Computed values

SiO2(101) (α-cristobalite, 4.9 single silanols/nm²), reaction O-GeF3* + H2O → O-GeF2(OH)* + HF (co-reactant's ligand exchange; following O-H* + GeF4 → O-GeF3* + HF; the grafted Ge is bonded to one O of the surface), 1.63 nm² cell
functional: r2SCAN+rVV10
d(Ge–O) of the new bond in the product: 1.74 Å
d(H–O) of the new bond in the product: 0.98 Å